In the lab, Ge (Fd-3m) shows a defect level above the valence band of 0.13 eV (for Ag, acceptor, first level). r2SCAN predicts that silver at a substitutional site in Ge (most stable geometry for each charge state) (remark: the spin is unsure) has a charge-state transition level (0/-) referenced to the VBM of 0.18 eV, a pressure coefficient of ε(0/-1) − E$_{V}$ of -4 meV/GPa and a d[E$_{C}$ − ε(0/-1)]/dP of 50 meV/GPa. rev-vdW-DF2 on r2SCAN+rVV10 geometries gives the reaction Si-O + H2S → Si-SH + H-O of one molecule with one Si-O bond in organosilicate glass (SiCOH) with CH3/Si = 1/3 (Si$_{30}$C$_{10}$O$_{55}$H$_{30}$ model) (at a typical Si–O–Si linkage of 136°, breaking bond 1.62 Å, target Si bonded to 4 O, leaving O to 2 Si) (remark: not checked against measurements; the glass is a bond-switching model) a pre-reactive complex energy relative to the separated reactants (free molecule and empty glass) of -0.40 eV. PBEsol on HSE06 geometries predicts that a substitutional boron impurity at the aluminum site next to a substitutional carbon impurity at the nitrogen site in AlN (charge 0, spin 1/2, about C1 symmetry, nucleus: N with 4 Al at 1.89 to 1.91 Å, 3.03 Å from the atom with the most spin) has a ¹⁴N Fermi contact hyperfine constant of 5.29 MHz, a dipolar hyperfine coupling T of ¹⁴N (A∥ = A$_{iso}$ + 2T) of 3.06 MHz, a ¹⁴N nuclear quadrupole coupling constant of 0.41 MHz and a site spin magnetisation (Voronoi-cell integration) of 0.059 electrons. PW6B95-D3(BJ)//ωB97X-D3(BJ) predicts that the ligand-exchange pathway from WH$_{3}$Br$_{2}$ + BH$_{3}$ to WH$_{4}$Br + BH$_{2}$Br in the gas phase (remark: not checked against measurements; strong spin-orbit coupling is left out) has a molar reaction enthalpy Δ$_{r}$H at T = 298 K of 71.5 kJ mol⁻¹.